NdO3RbZn in C2/m was studied in DFT-HSE06 (remark: 4f levels left out), where its calculated min. direct gap equals 4.20 eV.